First-principles data

When Nb$_{4}$CrCuB$_{4}$ [P4/m] is calculated with MACE-MPA-0 (machine-learned potential), the volume is 11.5 Å³/atom. We ran GW (G0W0@PBE) on Ti$_{2}$AuAl [I4/mmm] and found that its theoretical band gap is 0.00 eV. When PtNb2Se6 [C2/m] (+1.6% biaxial strain in the (010) plane) is calculated with r²SCAN-L, the density of states within about 0.2 eV of the Fermi level is 0.184 states/eV per atom. We ran r²SCAN+D3(BJ) on C$_{4}$H$_{10}$NO$_{5}$Re [Pca2$_{1}$] (remark: doubtful) and found that its hole mass (harmonic mean over directions) is 8.720 m_e. We ran rev-vdW-DF2 on NbZrPt$_{2}$S$_{8}$ [C2/m] and found that its density of states within about 0.4 eV of the Fermi level is 0.253 states/eV per atom. We ran mTASK on RhBiSe [P2$_{1}$3] (pressurized to 6 GPa) and found that its median energy of the optical transitions is 2.628 eV. When K$_{2}$FeSe$_{2}$O$_{6}$ [R$\bar{3}$m] is calculated with r2SCAN, the magnetic moment is 0.36 μB/atom. When C14H10Bi4 [P-1] is calculated with r²SCAN+D3(BJ), the theoretical band gap is 0.00 eV. When cesium vanadium trichloride (CsVCl$_{3}$) [P6$_{3}$/mmc] is calculated with r²SCAN+rVV10 (remark: doubtful: it includes the strain energy of another functional's geometry), the formation energy is -1.99 eV/atom. When TiFePt$_{2}$ [I4/mmm] is calculated with optB86b-vdW, the magnetic moment is 0.59 μB/atom. When BeZnPb$_{2}$As$_{4}$ [I$\bar{4}$2m] is calculated with MACE-MPA-0 (machine-learned potential), the shear modulus (Hill average) is 19.59 GPa, the Young's modulus (Hill average) is 52.91 GPa, the elastic constant C11 is 79.00 GPa, the elastic constant C12 is 52.01 GPa, the elastic constant C13 is 49.88 GPa and the elastic constant C33 is 70.88 GPa. We ran r2SCAN on Nb$_{8}$Co$_{3}$Cu [C222] and found that its density is 8.756 g/cm³, its mean distance to the nearest neighbour is 2.559 Å, its lattice constant a is 4.940 Å, its lattice constant b is 8.711 Å, its lattice constant c is 8.669 Å and its mean distance from the Nb site to its 15 nearest neighbours is 2.986 Å. We ran PBEsol+SOC on Hf$_{2}$Zn$_{3}$Al$_{3}$ [Pmmm] and found that its density of states within about 0.2 eV of the Fermi level is 0.278 states/eV per atom. When SrReF$_{6}$ [R$\bar{3}$] is calculated with PBEsol, the volume is 20.2 Å³/atom. We ran HISS on Hf$_{9}$Pd$_{11}$ [I4/m] and found that its density of states within about 0.4 eV of the Fermi level is 0.422 states/eV per atom. We ran r²SCAN+rVV10 on GaAl$_{4}$As$_{5}$ [I$\bar{4}$m2] (remark: doubtful) and found that its electron effective mass is 0.32 m_e.